DFT-r2SCAN gives monoclinic lithium magnesium iridium oxide (Li₃Mg₂IrO₆) (C2/m) a magnitude of CQ(Ir) of 456 MHz and a highest NQR transition frequency for Ir of 228 MHz.